Calculated properties

At the r2SCAN+U level, NaFeTc2O8 (C2/m, No. 12) shows a nearest-neighbour bond length d(Tc–O) of 1.71 Å, a nearest-neighbour bond length d(Fe–O) of 2.04 Å and a nearest-neighbour bond length d(Na–O) of 2.42 Å.